| Compound | Symmetry | System | Method | Remark | Result |
|---|---|---|---|---|---|
| RbAlSi | P-6m2 | - | PET-MAD-S 1.6 (machine-learned potential) | without LO-TO splitting | top zone-centre optical mode 437 1/cm |
| Ra₂YAsO₆ | Fm-3m | - | DFT-r2SCAN | - | bulk modulus K 147 GPa |
| In₆PAs₅ | P-4m2 | - | DFT-PBEsol | - | formation energy -0.19 eV/atom |
| 3R-MoS2 | R3m | +3% uniaxial strain along [11-20], other dimensions held | rev-vdW-DF2 | - | lowest ω_opt(Γ) (< 0 if imaginary) 274.1 1/cm |
| ScAl₂CNO | R-3m | - | MACE-MPA-0 (machine-learned potential) | - | lowest ω_opt(Γ) (< 0 if imaginary) 106.1 1/cm |
| Cs₃KRb₂Au₃Br₃ | Cm | on the lattice of Cs3KRb2Au3Cl3 | DFT-r2SCAN | - | ε(0) 5.2 |
| SrPb₄ | I4/mmm | - | rev-vdW-DF2 | - | calculated band-gap energy 0.00 eV |
| Ta2NbMoP4 | Pmm2 | - | DFT-r2SCAN | - | formation energy -0.96 eV/atom |